DFT results

We ran r2SCAN+U+rVV10 on MgTiCl6 (P-31m, No. 162) and found that its calculated density is 2.38 g cm⁻³ and its formation energy with respect to competing phases is 66 meV per atom. When Ag2Zn2ThSiO4(AsO4)2 (I41/acd, No. 142) is calculated with DFT-r2SCAN, the calculated density is 6.47 g cm⁻³, the formation energy with respect to competing phases is 57 meV per atom and the cohesive energy Ec is 4.85 eV/atom.